{"formula": "TlF", "sg": "P4/nmm, #129", "case": "under 0.5 GPa", "xc": "vdW-DF3-opt2", "lowest Γ-point phonon frequency excluding acoustic modes (imaginary reported as negative) [1/cm]": 37.37}